First-principles data

- YNi2In4 (space group I4/mmm): AM05 ΔE_f -0.10 eV/atom
- trigonal SSeZr (space group No. 164): r2SCAN+D3(BJ) ΔE_f -1.73 eV/atom
- GeBiSe3 (space group P-31m): r2SCAN+D3(BJ) ΔE_f -0.38 eV/atom
- tetragonal Se2Si (space group No. 92): r²SCAN ΔE_f -0.11 eV/atom; vs experimental value: Se2Si (phase not stated): formation enthalpy = -177.6 kJ/mol (single crystal, 298.15 K, fluorine combustion calorimetry)
- As2SSe2 (space group R-3m): PET-OMAD-S+D3(BJ) (machine-learned potential) ΔE_f -0.17 eV/atom
- hexagonal Rh3V (space group No. 194): r2SCAN+SOC ΔE_f -0.42 eV/atom
- tetragonal AgAl3Ti4 (space group No. 139): RPA@r2SCAN ΔE_f -0.29 eV/atom
- orthorhombic CdHg3S2Se2 (space group No. 35): r²SCAN ΔE_f -0.37 eV/atom
- monoclinic GePbSTe (space group No. 8): HSE06 ΔE_f -0.27 eV/atom
- Cu2Al2SO3 (space group Cm): r²SCAN ΔE_f -1.75 eV/atom
- monoclinic NbS2SeTeW (space group No. 6): HSE06 (remark: doubtful: it includes the strain energy of another functional's geometry) ΔE_f -0.75 eV/atom
- tetragonal HfSiV (space group No. 129): OFR2 ΔE_f -0.74 eV/atom
- tetragonal Ge5Si3 (space group No. 115): rSCAN (remark: doubtful: it includes the strain energy of another functional's geometry) ΔE_f 0.01 eV/atom
- tetragonal AgGaSe2 (space group No. 115): PBEsol ΔE_f -0.38 eV/atom; vs experimental value: AgGaSe2 (I-42d): formation enthalpy = -239.4 kJ/mol (298 K, EMF)
- Ba4SeTe3 (space group Pmmm): r2SCAN+D4 ΔE_f -2.17 eV/atom
- tetragonal Hf4W (space group No. 87): LDA (remark: doubtful: it includes the strain energy of another functional's geometry) ΔE_f 0.05 eV/atom
- monoclinic CaCo3Cu3La3Li2 (space group No. 5): r²SCAN ΔE_f 0.13 eV/atom
- orthorhombic C2NbSi2Ti3 (space group No. 25): r2SCAN+SOC ΔE_f -0.34 eV/atom
- rhombohedral GePt2SiTi2 (space group No. 160): LDA (remark: doubtful: it includes the strain energy of another functional's geometry) ΔE_f -0.94 eV/atom
- cubic FeMn3 (space group No. 221): RPA@r2SCAN ΔE_f 0.10 eV/atom
- tetragonal Al3PtSr (space group No. 107): BLYP ΔE_f -0.87 eV/atom
- orthorhombic Hf3Ir4TiY2 (space group No. 21): PBEsol ΔE_f -0.75 eV/atom
- tetragonal CuInSe2 (space group No. 121): PBEsol ΔE_f -0.31 eV/atom; vs experimental value: CuInSe2 (I-42d): formation enthalpy = -200 kJ/mol
- orthorhombic Cu2MnSe4Zr (space group No. 42): PBEsol ΔE_f -0.50 eV/atom
- tetragonal AuCuSe4SnZn (space group No. 82): HSE06 ΔE_f -0.42 eV/atom
- tetragonal Cu3S4Zr (space group No. 121): HSE06 ΔE_f -0.72 eV/atom
- trigonal C2VW (space group No. 157): MS0 ΔE_f 0.21 eV/atom
- monoclinic Co2FeIr6Zr3 (space group No. 12): r²SCAN (remark: not the ground state; doubtful: it relaxed to a cell whose proportions differ from the given one's by over 8%) ΔE_f -0.57 eV/atom
- SrAcGaO4 (space group I4mm): r²SCAN ΔE_f -2.98 eV/atom
- tetragonal Cs2NaSe4Ta (space group No. 121): PBEsol ΔE_f -1.05 eV/atom
- hexagonal NiPTi (space group No. 187): LDA ΔE_f -1.06 eV/atom
- trigonal BaHSbZn (space group No. 156): HSE06 ΔE_f -0.78 eV/atom